Relaxed structures from a DFT study of CH3CH2I adsorbed on Mo(110) precovered with 1.7 C6H6 per nm²

They can include metastable forms and reference structures, such as a clean host or a free molecule. Learned potentials proposed many of the starting structures, and made any amorphous part.

A slab (C20H23IMo100), relaxed in rev-vdW-DF2 with the first 50 atoms held:
144
Lattice="13.6343 0 0 -4.5448 12.8545 0 0 0 25" pbc="T T F"
Mo 0 0 6
Mo 2.727 0 6
Mo 5.454 0 6
Mo 8.181 0 6
Mo 10.907 0 6
Mo -0.909 2.571 6
Mo 1.818 2.571 6
Mo 4.545 2.571 6
Mo 7.272 2.571 6
Mo 9.998 2.571 6
Mo -1.818 5.142 6
Mo 0.909 5.142 6
Mo 3.636 5.142 6
Mo 6.363 5.142 6
Mo 9.089 5.142 6
Mo -2.727 7.713 6
Mo 0 7.713 6
Mo 2.727 7.713 6
Mo 5.454 7.713 6
Mo 8.181 7.713 6
Mo -3.636 10.284 6
Mo -0.909 10.284 6
Mo 1.818 10.284 6
Mo 4.545 10.284 6
Mo 7.272 10.284 6
Mo 0.909 1.286 8.226
Mo 3.636 1.286 8.226
Mo 6.363 1.286 8.226
Mo 9.089 1.286 8.226
Mo 11.816 1.286 8.226
Mo 0 3.856 8.226
Mo 2.727 3.856 8.226
Mo 5.454 3.856 8.226
Mo 8.181 3.856 8.226
Mo 10.907 3.856 8.226
Mo -0.909 6.427 8.226
Mo 1.818 6.427 8.226
Mo 4.545 6.427 8.226
Mo 7.272 6.427 8.226
Mo 9.999 6.427 8.226
Mo -1.818 8.998 8.226
Mo 0.909 8.998 8.226
Mo 3.636 8.998 8.226
Mo 6.363 8.998 8.226
Mo 9.089 8.998 8.226
Mo -2.727 11.569 8.226
Mo 0 11.569 8.226
Mo 2.727 11.569 8.226
Mo 5.454 11.569 8.226
Mo 8.181 11.569 8.226
Mo 0.012 0.003 10.438
Mo 7.284 2.571 10.43
Mo 9.984 2.577 10.446
Mo 0.91 5.122 10.449
Mo 9.098 5.138 10.44
Mo -2.711 7.717 10.441
Mo 2.733 7.707 10.446
Mo 4.552 10.289 10.446
Mo 7.272 10.261 10.445
Mo 2.712 0.009 10.452
Mo 5.455 0.001 10.455
Mo 8.185 0.004 10.458
Mo -0.909 2.577 10.477
Mo 1.842 2.563 10.456
Mo 4.559 2.565 10.469
Mo 3.621 5.142 10.453
Mo -1.822 5.154 10.46
Mo 6.362 5.151 10.468
Mo 0.015 7.699 10.473
Mo 5.444 7.729 10.453
Mo 8.201 7.705 10.468
Mo -0.925 10.298 10.46
Mo 1.829 10.269 10.458
Mo 9.981 10.284 10.468
Mo 6.374 12.844 10.453
Mo 5.474 3.868 12.546
Mo 3.657 1.29 12.626
Mo 6.421 1.262 12.635
Mo 9.105 1.262 12.587
Mo 11.766 1.273 12.584
Mo 0.023 3.845 12.565
Mo 2.735 3.856 12.594
Mo -0.896 6.405 12.59
Mo 7.264 6.461 12.58
Mo -1.799 8.979 12.573
Mo 0.866 9.023 12.614
Mo 6.375 8.99 12.57
Mo 9.127 9.002 12.601
Mo 0.036 11.545 12.57
Mo 2.724 11.561 12.584
Mo 5.431 11.553 12.575
Mo 0.924 1.246 12.7
Mo 8.224 3.848 12.678
Mo 10.946 3.83 12.748
Mo 1.831 6.43 12.685
Mo 4.578 6.396 12.745
Mo 10.002 6.419 12.691
Mo 3.634 8.974 12.694
Mo -2.699 11.555 12.742
Mo 8.167 11.558 12.664
C 12.797 0.343 14.605
C 8.449 5.699 14.615
C 2.023 8.162 14.622
H 11.896 0.953 14.847
C 10.902 5.468 14.842
C 3.03 5.909 14.837
C 9.278 10.95 14.781
C 0.451 0.983 14.883
C 9.439 3.446 14.91
C 10.773 4.017 14.938
C 8.27 4.268 14.869
H 7.571 6.338 14.861
C 9.744 6.316 14.88
C 4.361 6.498 14.937
C 1.854 6.732 14.871
C 4.474 7.944 14.903
H 1.138 8.791 14.876
C 3.319 8.786 14.887
C -3.034 11.556 14.938
C 8.095 11.768 14.85
C 1.601 0.141 14.968
I 5.108 1.755 15.054
H 9.183 9.898 15.095
H 2.934 4.863 15.161
H -1.777 5.898 15.17
H 5.424 8.377 15.238
H 9.331 2.411 15.253
H 7.347 3.909 15.329
H 0.941 6.36 15.339
H 9.805 7.303 15.342
H 3.365 9.78 15.336
H 7.176 11.379 15.293
H 2.522 0.574 15.353
H 0.476 1.965 15.361
H 11.57 3.455 15.431
H 5.149 5.921 15.426
H -2.246 10.975 15.423
H 2.738 12.261 15.597
H 0.22 11.949 15.729
C 0.761 12.658 16.372
C 2.213 12.336 16.569
H 2.33 11.364 17.081
H 7.273 0.242 17.176
H 4.745 0.053 17.28

A slab (C20H23IMo100), relaxed in rev-vdW-DF2 with the first 50 atoms held:
144
Lattice="13.6343 0 0 -4.5448 12.8545 0 0 0 25" pbc="T T F"
Mo 0 0 6
Mo 2.727 0 6
Mo 5.454 0 6
Mo 8.181 0 6
Mo 10.907 0 6
Mo -0.909 2.571 6
Mo 1.818 2.571 6
Mo 4.545 2.571 6
Mo 7.272 2.571 6
Mo 9.998 2.571 6
Mo -1.818 5.142 6
Mo 0.909 5.142 6
Mo 3.636 5.142 6
Mo 6.363 5.142 6
Mo 9.089 5.142 6
Mo -2.727 7.713 6
Mo 0 7.713 6
Mo 2.727 7.713 6
Mo 5.454 7.713 6
Mo 8.181 7.713 6
Mo -3.636 10.284 6
Mo -0.909 10.284 6
Mo 1.818 10.284 6
Mo 4.545 10.284 6
Mo 7.272 10.284 6
Mo 0.909 1.286 8.226
Mo 3.636 1.286 8.226
Mo 6.363 1.286 8.226
Mo 9.089 1.286 8.226
Mo 11.816 1.286 8.226
Mo 0 3.856 8.226
Mo 2.727 3.856 8.226
Mo 5.454 3.856 8.226
Mo 8.181 3.856 8.226
Mo 10.907 3.856 8.226
Mo -0.909 6.427 8.226
Mo 1.818 6.427 8.226
Mo 4.545 6.427 8.226
Mo 7.272 6.427 8.226
Mo 9.999 6.427 8.226
Mo -1.818 8.998 8.226
Mo 0.909 8.998 8.226
Mo 3.636 8.998 8.226
Mo 6.363 8.998 8.226
Mo 9.089 8.998 8.226
Mo -2.727 11.569 8.226
Mo 0 11.569 8.226
Mo 2.727 11.569 8.226
Mo 5.454 11.569 8.226
Mo 8.181 11.569 8.226
Mo 1.807 2.6 10.448
Mo 10.002 2.572 10.426
Mo -1.812 5.136 10.435
Mo 3.634 5.128 10.437
Mo 0.009 7.722 10.443
Mo 5.459 7.713 10.444
Mo 1.808 10.28 10.441
Mo 7.275 10.28 10.433
Mo 3.63 12.849 10.439
Mo 2.72 0.007 10.463
Mo 10.904 0.007 10.467
Mo 4.572 2.554 10.47
Mo 7.298 2.568 10.46
Mo 12.714 2.568 10.464
Mo 6.344 5.145 10.453
Mo 9.078 5.142 10.479
Mo 0.901 5.162 10.461
Mo -2.717 7.703 10.459
Mo 2.734 7.703 10.476
Mo 8.169 7.729 10.453
Mo -3.631 10.268 10.467
Mo -0.919 10.292 10.475
Mo 4.542 10.281 10.479
Mo -4.535 12.844 10.454
Mo 0.92 12.839 10.451
Mo 0.919 1.275 12.629
Mo 3.633 1.286 12.565
Mo 11.835 1.272 12.573
Mo 8.164 3.846 12.573
Mo 2.74 3.86 12.563
Mo 5.452 3.869 12.582
Mo 1.822 6.407 12.582
Mo 9.986 6.451 12.577
Mo -1.813 9.015 12.598
Mo 0.906 8.998 12.58
Mo 3.582 9.013 12.59
Mo 9.115 8.986 12.589
Mo -0.012 11.59 12.588
Mo 5.508 11.559 12.589
Mo 8.155 11.555 12.563
Mo 9.086 1.283 12.666
Mo 0.031 3.837 12.738
Mo 10.939 3.847 12.664
Mo -0.911 6.42 12.689
Mo 4.548 6.426 12.688
Mo 7.3 6.403 12.746
Mo 6.359 8.976 12.696
Mo -2.69 11.527 12.683
Mo 2.728 11.586 12.7
Mo 6.343 1.3 12.751
C 11.139 5.647 14.612
C 4.741 8.15 14.624
C 4.393 12.451 14.618
C 7.907 1.837 14.818
C 5.751 5.899 14.845
C 9.094 1.029 14.858
C 6.58 1.239 14.928
C 12.16 3.402 14.859
C -0.15 3.996 14.926
C 10.973 4.21 14.85
C -0.043 5.447 14.863
C -1.209 6.279 14.883
H 10.255 6.274 14.864
C 7.085 6.485 14.929
C 4.576 6.721 14.878
C 7.196 7.935 14.888
H 3.852 8.766 14.88
C 6.037 8.777 14.885
C 3.104 11.811 14.882
H 5.291 11.847 14.873
C 1.937 12.643 14.895
I -3.767 12.73 15.049
H 7.988 2.886 15.136
H 12.077 2.363 15.2
H 5.65 4.856 15.173
H 0.906 5.886 15.196
H 8.143 8.37 15.23
H 0.999 12.203 15.249
H 10.003 1.408 15.328
H 10.07 3.846 15.346
H 3.661 6.347 15.341
H -1.167 7.272 15.332
H 5.791 1.807 15.424
H 3.295 1.883 15.38
H 0.655 3.428 15.396
H 7.87 5.919 15.438
H 6.088 9.753 15.369
H 3.068 10.842 15.383
H -1.244 12.274 16.141
C 3.089 1.594 16.432
C 2.609 0.177 16.528
H 2.354 2.307 16.836
H 4.03 1.733 16.995
H -2.368 12.74 17.492

A slab (C20H23IMo100), relaxed in rev-vdW-DF2 with the first 50 atoms held:
144
Lattice="13.6343 0 0 -4.5448 12.8545 0 0 0 25" pbc="T T F"
Mo 0 0 6
Mo 2.727 0 6
Mo 5.454 0 6
Mo 8.181 0 6
Mo 10.907 0 6
Mo -0.909 2.571 6
Mo 1.818 2.571 6
Mo 4.545 2.571 6
Mo 7.272 2.571 6
Mo 9.998 2.571 6
Mo -1.818 5.142 6
Mo 0.909 5.142 6
Mo 3.636 5.142 6
Mo 6.363 5.142 6
Mo 9.089 5.142 6
Mo -2.727 7.713 6
Mo 0 7.713 6
Mo 2.727 7.713 6
Mo 5.454 7.713 6
Mo 8.181 7.713 6
Mo -3.636 10.284 6
Mo -0.909 10.284 6
Mo 1.818 10.284 6
Mo 4.545 10.284 6
Mo 7.272 10.284 6
Mo 0.909 1.286 8.226
Mo 3.636 1.286 8.226
Mo 6.363 1.286 8.226
Mo 9.089 1.286 8.226
Mo 11.816 1.286 8.226
Mo 0 3.856 8.226
Mo 2.727 3.856 8.226
Mo 5.454 3.856 8.226
Mo 8.181 3.856 8.226
Mo 10.907 3.856 8.226
Mo -0.909 6.427 8.226
Mo 1.818 6.427 8.226
Mo 4.545 6.427 8.226
Mo 7.272 6.427 8.226
Mo 9.999 6.427 8.226
Mo -1.818 8.998 8.226
Mo 0.909 8.998 8.226
Mo 3.636 8.998 8.226
Mo 6.363 8.998 8.226
Mo 9.089 8.998 8.226
Mo -2.727 11.569 8.226
Mo 0 11.569 8.226
Mo 2.727 11.569 8.226
Mo 5.454 11.569 8.226
Mo 8.181 11.569 8.226
Mo 1.806 2.601 10.448
Mo 10.002 2.572 10.426
Mo -1.813 5.136 10.435
Mo 3.634 5.128 10.437
Mo 0.009 7.722 10.443
Mo 5.459 7.714 10.444
Mo 1.808 10.28 10.441
Mo 7.275 10.28 10.433
Mo 3.63 12.849 10.439
Mo 2.72 0.007 10.463
Mo 10.903 0.007 10.468
Mo 4.572 2.554 10.47
Mo 7.298 2.568 10.46
Mo 12.714 2.568 10.464
Mo 6.344 5.145 10.453
Mo 9.078 5.143 10.479
Mo 0.901 5.162 10.461
Mo -2.717 7.703 10.459
Mo 2.734 7.703 10.476
Mo 8.169 7.729 10.453
Mo -3.631 10.268 10.467
Mo -0.919 10.292 10.475
Mo 4.543 10.281 10.479
Mo -4.535 12.844 10.454
Mo 0.921 12.839 10.451
Mo 0.918 1.276 12.629
Mo 3.633 1.287 12.564
Mo 11.835 1.271 12.573
Mo 8.163 3.846 12.573
Mo 2.74 3.861 12.563
Mo 5.453 3.869 12.582
Mo 1.822 6.407 12.582
Mo 9.986 6.452 12.576
Mo -1.812 9.016 12.598
Mo 0.905 8.997 12.58
Mo 3.582 9.013 12.59
Mo 9.114 8.987 12.59
Mo -0.011 11.59 12.588
Mo 5.509 11.56 12.589
Mo 8.156 11.555 12.563
Mo 9.085 1.282 12.667
Mo 0.031 3.838 12.738
Mo 10.938 3.847 12.664
Mo -0.911 6.42 12.689
Mo 4.548 6.426 12.688
Mo 7.3 6.404 12.746
Mo 6.359 8.976 12.697
Mo -2.69 11.528 12.684
Mo 2.727 11.585 12.698
Mo 6.343 1.299 12.751
C 11.138 5.647 14.612
C 4.74 8.149 14.625
C 4.395 12.452 14.618
C 7.9 1.833 14.821
C 10.971 4.211 14.85
C 5.751 5.899 14.845
C 9.09 1.03 14.859
C 6.575 1.231 14.929
C 12.158 3.402 14.859
C -0.152 3.996 14.925
C -0.044 5.447 14.863
C -1.209 6.279 14.883
H 10.254 6.275 14.863
C 7.086 6.485 14.929
C 4.576 6.72 14.878
C 7.195 7.935 14.888
H 3.851 8.765 14.88
C 6.037 8.777 14.885
C 3.108 11.807 14.881
H 5.295 11.85 14.873
C 1.937 12.635 14.893
H 7.979 2.883 15.139
I -3.744 12.741 15.054
H 12.075 2.364 15.2
H 5.651 4.855 15.173
H 0.905 5.885 15.196
H 8.142 8.37 15.23
H 1.001 12.19 15.246
H 9.998 1.412 15.33
H 10.068 3.847 15.346
H 3.661 6.345 15.341
H -1.167 7.272 15.333
H 5.784 1.795 15.425
H 3.256 1.976 15.378
H 0.653 3.428 15.396
H 7.87 5.919 15.438
H 6.087 9.753 15.37
H 3.075 10.837 15.381
H -1.204 12.366 16.13
C 3.062 1.677 16.43
C 2.627 0.245 16.523
H 2.306 2.365 16.84
H 4 1.844 16.991
H -2.334 12.791 17.489

A slab (C20H23IMo100), relaxed in rev-vdW-DF2 with the first 50 atoms held:
144
Lattice="13.6343 0 0 -4.5448 12.8545 0 0 0 25" pbc="T T F"
Mo 0 0 6
Mo 2.727 0 6
Mo 5.454 0 6
Mo 8.181 0 6
Mo 10.907 0 6
Mo -0.909 2.571 6
Mo 1.818 2.571 6
Mo 4.545 2.571 6
Mo 7.272 2.571 6
Mo 9.998 2.571 6
Mo -1.818 5.142 6
Mo 0.909 5.142 6
Mo 3.636 5.142 6
Mo 6.363 5.142 6
Mo 9.089 5.142 6
Mo -2.727 7.713 6
Mo 0 7.713 6
Mo 2.727 7.713 6
Mo 5.454 7.713 6
Mo 8.181 7.713 6
Mo -3.636 10.284 6
Mo -0.909 10.284 6
Mo 1.818 10.284 6
Mo 4.545 10.284 6
Mo 7.272 10.284 6
Mo 0.909 1.286 8.226
Mo 3.636 1.286 8.226
Mo 6.363 1.286 8.226
Mo 9.089 1.286 8.226
Mo 11.816 1.286 8.226
Mo 0 3.856 8.226
Mo 2.727 3.856 8.226
Mo 5.454 3.856 8.226
Mo 8.181 3.856 8.226
Mo 10.907 3.856 8.226
Mo -0.909 6.427 8.226
Mo 1.818 6.427 8.226
Mo 4.545 6.427 8.226
Mo 7.272 6.427 8.226
Mo 9.999 6.427 8.226
Mo -1.818 8.998 8.226
Mo 0.909 8.998 8.226
Mo 3.636 8.998 8.226
Mo 6.363 8.998 8.226
Mo 9.089 8.998 8.226
Mo -2.727 11.569 8.226
Mo 0 11.569 8.226
Mo 2.727 11.569 8.226
Mo 5.454 11.569 8.226
Mo 8.181 11.569 8.226
Mo 2.695 0.001 10.45
Mo -0.901 2.568 10.435
Mo 0.908 5.139 10.427
Mo 6.367 5.14 10.433
Mo 2.73 7.72 10.439
Mo 8.182 7.707 10.445
Mo -3.624 10.289 10.437
Mo 1.837 10.277 10.45
Mo 4.545 10.294 10.44
Mo 6.357 12.843 10.443
Mo 5.446 0.005 10.462
Mo 8.17 0.007 10.474
Mo 13.613 0 10.462
Mo 1.817 2.583 10.463
Mo 4.559 2.566 10.454
Mo 7.29 2.573 10.464
Mo 10.011 2.565 10.459
Mo 3.627 5.144 10.468
Mo 9.07 5.147 10.453
Mo -1.823 5.152 10.479
Mo 0.012 7.688 10.461
Mo 5.456 7.716 10.479
Mo 10.898 7.729 10.453
Mo -0.884 10.265 10.47
Mo 7.284 10.28 10.476
Mo 3.646 1.279 12.627
Mo 9.075 1.274 12.598
Mo 2.748 3.841 12.575
Mo 8.199 3.836 12.591
Mo 5.455 3.881 12.563
Mo 10.88 3.861 12.576
Mo -0.906 6.448 12.573
Mo 4.57 6.376 12.59
Mo -1.829 8.999 12.583
Mo 6.33 9.043 12.589
Mo -2.725 11.556 12.567
Mo -0.004 11.57 12.562
Mo 2.703 11.57 12.587
Mo 5.454 11.573 12.578
Mo 8.203 11.571 12.582
Mo 0.937 1.261 12.74
Mo 6.414 1.268 12.682
Mo 11.823 1.29 12.689
Mo 0.02 3.83 12.665
Mo 1.82 6.434 12.67
Mo 7.29 6.438 12.696
Mo 10.031 6.41 12.746
Mo 3.622 8.992 12.696
Mo 9.092 8.994 12.689
Mo 0.89 9.013 12.752
C 12.025 3.044 14.612
C 3.355 7.124 14.621
C 7.525 8.233 14.624
C 0.902 7.371 14.825
C 13.031 0.798 14.865
C 0.729 1.382 14.928
C 11.858 1.62 14.883
C 0.848 2.829 14.859
C -0.309 3.678 14.851
H 11.14 3.668 14.864
C 8.545 5.989 14.886
C 2.052 6.512 14.864
H 4.22 6.473 14.877
C 9.875 6.577 14.93
C 7.366 6.802 14.885
C 9.983 8.03 14.85
C 3.541 8.553 14.876
C 1.034 8.821 14.932
H 6.649 8.867 14.879
C 8.818 8.864 14.879
C 2.373 9.386 14.886
I 4.942 1.768 15.064
H -0.063 6.951 15.143
H 1.8 3.252 15.199
H 8.45 4.951 15.226
H -2.701 8.472 15.179
H 2.486 10.415 15.237
H 8.388 12.612 15.198
H 10.935 1.25 15.333
H -0.267 4.651 15.346
H 1.989 5.528 15.331
H 8.866 9.852 15.341
H 1.532 0.812 15.399
H 10.67 6.024 15.438
H 6.461 6.428 15.367
H 4.444 8.904 15.379
H 0.244 9.383 15.434
H 0.457 11.949 15.69
H 2.874 12.711 15.952
C 0.758 12.733 16.399
C 2.2 12.693 16.826
H 0.029 12.848 17.211
H 2.414 11.768 17.393
H 7.004 0.688 17.474
